DFT results

palladium indium fluoride (PdInF6) (space group No. 2), uniaxially strained by +1.2% along [100] | GGA-PBEsol (remark: doubtful: the average over energy may be far from the value at the Fermi level itself, and can even change the other way) | near-Fermi-level density of states (DOS, window half-width ≈ 0.2 eV): 0.587 states/eV per atom
V4C2InSn (space group P-6m2) | SCAN+rVV10 (remark: doubtful: the average over energy may be far from the value at the Fermi level itself, and can even change the other way) | near-Fermi-level density of states (DOS, window half-width ≈ 0.2 eV): 0.733 states/eV per atom
MgAu5Sn intermetallic (space group No. 123) | GGA-PBEsol | near-Fermi-level density of states (DOS, window half-width ≈ 0.2 eV): 0.377 states/eV per atom
SrMgZn2In2 intermetallic (space group No. 164) | HSE | near-Fermi-level density of states (DOS, window half-width ≈ 0.2 eV): 0.329 states/eV per atom
PtRh3Al4 intermetallic (space group No. 229) | DFT-LDA | near-Fermi-level density of states (DOS, window half-width ≈ 0.2 eV): 0.525 states/eV per atom
C1 Si8 Sn1 (space group No. 160) | r²SCAN | near-Fermi-level density of states (DOS, window half-width ≈ 0.2 eV): 0.104 states/eV per atom | shear modulus (VRH average): 55.01 GPa | E_Hill: 137.6 GPa | C11: 154.8 GPa | C12: 58.94 GPa | C13: 45.83 GPa
Pt3PdGe4 (space group Pm) | DFT-LDA | near-Fermi-level density of states (DOS, window half-width ≈ 0.2 eV): 0.267 states/eV per atom
scandium hafnium iron germanide (ScHfFeGe2) (space group No. 12) | r²SCAN | near-Fermi-level density of states (DOS, window half-width ≈ 0.2 eV): 0.623 states/eV per atom | shear modulus (VRH average): 81.66 GPa | E_Hill: 205.4 GPa | Poisson's ratio (Voigt–Reuss–Hill average): 0.258 | polycrystalline longitudinal sound velocity: 5.415 km/s | transverse wave speed c_T in a polycrystalline solid: 3.093 km/s
ordered W1.5Mo1.5Pt (space group No. 115), under biaxial strain of +2.4% in the (001) plane | r²SCAN | near-Fermi-level density of states (DOS, window half-width ≈ 0.2 eV): 0.805 states/eV per atom | E_strained − E_unstrained: 16.32 meV per atom | average of the two in-plane principal stresses (tension taken as positive): 6.702 GPa
ordered Nb0.3Ta0.7 (space group No. 12), lattice fixed to that of Nb3Mo7 | GGA-PBEsol | near-Fermi-level density of states (DOS, window half-width ≈ 0.2 eV): 1.176 states/eV per atom
Ta4NbMo5 (space group P4/mmm) | GGA-PBEsol | near-Fermi-level density of states (DOS, window half-width ≈ 0.2 eV): 0.644 states/eV per atom
rhombohedral P, ε_biax = -3% in the (0001) plane, all other strains zero | HSE06+D3(BJ) | near-Fermi-level density of states (DOS, window half-width ≈ 0.2 eV): 0.161 states/eV per atom | mean magnitude of the group velocity on the Fermi surface: 8.094 10⁵ m/s
cesium mercury phosphide (Cs3Hg3P2) (space group No. 166) | GGA-PBEsol | near-Fermi-level density of states (DOS, window half-width ≈ 0.2 eV): 0.754 states/eV per atom
ZrCoNiZn (space group F222), +3% biaxial strain in the (110) plane, other dimensions held | r²SCAN | near-Fermi-level density of states (DOS, window half-width ≈ 0.2 eV): 0.578 states/eV per atom | mean magnitude of the group velocity on the Fermi surface: 3.545 10⁵ m/s | E_strained − E_unstrained: 26.17 meV per atom | average of the two in-plane principal stresses (tension taken as positive): 9.830 GPa
strontium platinum lithium antimonide (Sr2Pt3LiSb4) (space group No. 115) | r2SCAN+SOC | near-Fermi-level density of states (DOS, window half-width ≈ 0.2 eV): 0.365 states/eV per atom
WInO4 (space group Cmmm), +2% uniaxial strain along [010], other dimensions held | HSE (remark: doubtful: the k-mesh, or the interpolation on it, may be too coarse) | near-Fermi-level density of states (DOS, window half-width ≈ 0.2 eV): 0.058 states/eV per atom
titanium germanide (TiGe3) (space group No. 63), lattice fixed to that of ScGe3 | optB88-vdW | near-Fermi-level density of states (DOS, window half-width ≈ 0.2 eV): 0.470 states/eV per atom
BaNa6As (space group R-3m), on the lattice of BaNa6Sb | LAK | near-Fermi-level density of states (DOS, window half-width ≈ 0.2 eV): 0.426 states/eV per atom
NbCr4Al3 intermetallic (space group No. 123) | r²SCAN | near-Fermi-level density of states (DOS, window half-width ≈ 0.2 eV): 0.364 states/eV per atom | spin polarization ratio near the Fermi energy: -57.44 % | shear modulus (VRH average): 96.14 GPa | E_Hill: 232.4 GPa | C11: 226.5 GPa | C12: 88.21 GPa
TiMo3 intermetallic (space group No. 71) | HSE | near-Fermi-level density of states (DOS, window half-width ≈ 0.2 eV): 0.567 states/eV per atom
Hf2GaN (space group R-3m) | DFT-LDA | near-Fermi-level density of states (DOS, window half-width ≈ 0.2 eV): 0.351 states/eV per atom | mean magnitude of the group velocity on the Fermi surface: 5.154 10⁵ m/s
Mo2As3 (space group C2/m), -1.6% biaxial strain in the (001) plane | HSE | near-Fermi-level density of states (DOS, window half-width ≈ 0.2 eV): 0.250 states/eV per atom
magnesium lanthanum iridium germanide (MgLaIrGe2) (space group No. 119) | HSEsol | near-Fermi-level density of states (DOS, window half-width ≈ 0.2 eV): 0.303 states/eV per atom
Co4Zn3Sn (space group I4/mmm), on the lattice of Rh4Zn3Sn | r²SCAN | near-Fermi-level density of states (DOS, window half-width ≈ 0.2 eV): 0.615 states/eV per atom
Co1 Ge1 La2 Si1 (space group No. 8), uniaxially strained by -2.4% along [100] | r²SCAN | near-Fermi-level density of states (DOS, window half-width ≈ 0.2 eV): 0.724 states/eV per atom
MnCoZn2 (space group P4/mmm) | PBEsol+SOC | near-Fermi-level density of states (DOS, window half-width ≈ 0.2 eV): 0.719 states/eV per atom | highest spin moment of any atom: 3.043 μB | maximum absolute local orbital moment: 0.067 μB
CoCuAl2 intermetallic (space group No. 139), uniaxially strained by -1% along [110] | TM | near-Fermi-level density of states (DOS, window half-width ≈ 0.2 eV): 0.483 states/eV per atom
hafnium zirconium nitride (Hf2Zr3N4) (space group No. 164) | GGA-PBEsol (remark: doubtful) | near-Fermi-level density of states (DOS, window half-width ≈ 0.2 eV): 0.496 states/eV per atom
Mo2Co2Al (space group Immm), on the lattice of Ti2Co2Al | HSE | near-Fermi-level density of states (DOS, window half-width ≈ 0.2 eV): 0.536 states/eV per atom
Cd4 S1 Se2 Te1 (space group No. 160) | HSE | near-Fermi-level density of states (DOS, window half-width ≈ 0.2 eV): 0.102 states/eV per atom
NbNi4 intermetallic (space group No. 166) | HSE (remark: doubtful: the cell isn't fully relaxed) | near-Fermi-level density of states (DOS, window half-width ≈ 0.2 eV): 0.462 states/eV per atom | spin polarization ratio near the Fermi energy: -26.49 % | highest spin moment of any atom: 0.938 μB
Gd3Ni3AlGa2 (space group Amm2) | r²SCAN | near-Fermi-level density of states (DOS, window half-width ≈ 0.2 eV): 0.691 states/eV per atom | spin polarization ratio near the Fermi energy: 2.64 % | highest spin moment of any atom: 6.887 μB